First-principles data

With r²SCAN on HSE06 geometries, we obtain for a Si$_{N}$-C$_{N}$ pair in β-Si$_3$N$_4$ (charge -1, spin 1/2, on the N site with 3 Si at a mean 1.73 Å and the N site with 3 Si at a mean 1.73 Å, about C1 symmetry, nucleus: Si with 4 N at 1.69 to 1.74 Å, 3.05 Å from the atom with the most spin) (remark: this charge is never the stable one; the isotropic part lacks core polarization) a Si-29 contact hyperfine constant of -57.2 MHz and an anisotropic ²⁹Si hyperfine constant b (A∥ = a + 2b) of -2.41 MHz.